Calculations on Fe2VO5 (C2/c) with r2SCAN+U yield a largest altermagnetic splitting between spin-up and spin-down bands of 0.45 eV and a mean altermagnetic spin-splitting energy ⟨ΔE⟩ of 0.162 eV.